Computed values

Task: estimate the r²SCAN result for a Zn atom (bonded to 4 O; 2.80 Å from the defect) at an O vacancy (charge +2; the missing O was bonded to 1 In and 2 Ga; nearest metals In at 2.4 Å, Ga at 2.4 Å, Zn at 2.7 Å, Zn at 2.8 Å and Zn at 3.0 Å) in amorphous In-Ga-Zn oxide (In:Ga:Zn = 1:2:1) (remark: such values missed their lab check; a learned potential made the glass).
Answer: ⁶⁷Zn NQCC (C_Q) -15.2 MHz and electric field gradient asymmetry parameter 0.68

Task: estimate the HSE06 on r²SCAN geometries result for a Zn atom (bonded to 4 O; 3.10 Å from the defect) at an O vacancy with one H 2.3 Å away (charge -1; as H on metal; the missing O was bonded to 2 Ga and 1 Zn; the metals nearest to the vacant site are Ga at 1.6 Å, Ga at 1.8 Å, Zn at 2.5 Å, Zn at 2.9 Å and Zn at 3.3 Å) in a-GaZnO (Ga:Zn = 1:5) (remark: such values missed their lab check; a learned potential made the glass; metals trap two of the electrons, and in HSE06 such forms are almost never as stable as charge +1).
Answer: ⁶⁷Zn NQCC (C_Q) -8.0 MHz

Task: estimate the HSE06-D3(BJ)//r²SCAN+rVV10 result for the reaction Si-H* + Y(MeCp)3 → Si-Y(MeCp)2* + MeCpH (ligand exchange on a hydrogen-ended surface) on H-terminated Si(100)-(2×1) with one H per dimer atom (1.18 nm² cell) (remark: its k-points omit Γ, so the gap may be too wide).
Answer: calculated energy gap of the unreacted thin slab including surface states 2.12 eV, slab HOMO energy vs. vacuum before reaction -5.50 eV, pre-reaction slab LUMO (vs. vacuum) -3.38 eV, calculated HOMO–LUMO gap of the thin slab at the TS (including surface states) 2.10 eV, calculated E_LUMO − E_HOMO of the thin slab after the step (surface states counted, any volatile product removed) 2.10 eV and slab HOMO energy vs. vacuum after reaction (any gas-phase product removed) -4.57 eV

Task: estimate the HSE result for interstitial O near the interface of SiO2 on the polar faces of 4H-SiC (0.7 Å into the amorphous SiO2 from interface 1, the Si face, (0001), of 4H-SiC against SiO2, bonded to 1 C + 1 Si at charge +2, bonded to 1 Si at charge -2) (remark: one site in one model; one charge is only metastable; this method missed its lab check; includes rebonding).
Answer: offset ΔQ of the potential energy minima in the configuration coordinate diagram, 0/-2 6.1 amu^½ Å

Q: What does rev-vdW-DF2 give for the reaction HI* + O* → OH* + I* on Si-terminated Mo5Si3(110) (remark: not checked against measurements)?
A: The ΔE_rxn (species adsorbed separately) is -1.28 eV.

Task: estimate the r²SCAN on HSE06 geometries result for a nearest-neighbor V(O)–Al(Si) pair in O4 Si1 Zr1 (No. 141) (charge 0, spin 1/2, about Cs symmetry, nucleus: O with 1 Si at 1.63 Å and 2 Zr at 2.07 to 2.28 Å, 5.51 Å from the atom with the most spin) (remark: in a test radical the isotropic part was over 25% off the all-electron value).
Answer: isotropic ¹⁷O HFCC -11.9 MHz and anisotropic ¹⁷O hyperfine coupling constant b (A∥ = a + 2b) -0.96 MHz

Task: estimate the r²SCAN result for an oxygen vacancy (V_O) in the vicinity of the β-Ga₂O₃(2̄01)/amorphous SiO₂ interface (2.9 Å into the β-Ga2O3 from interface 1, total charge +1, reaction: H in the O vacancy → the vacancy + H on a nearby anion) (remark: one path at one site in one model; not checked against measurements).
Answer: activation energy of the forward reaction 2.19 eV, reverse energy barrier 1.42 eV and reaction energy, ΔE 0.77 eV

Task: estimate the rev-vdW-DF2 result for an ordered monolayer of the phosphonic acid C4H11O3P (R-PO(OH)2 → RPO3H* + ½ H2, R = butyl) on adsorbate-free Re(0001) surface (3.81 molecules per nm², 1 per cell) (remark: not checked against measurements).
Answer: ΔE_rxn per molecule (vs uncoated surface + gas, negative if favourable) -2.51 eV, reaction energy per unit area relative to the uncoated surface and gas-phase molecules (negative = favorable) -9.6 eV/nm² and WF of the uncoated surface 5.29 eV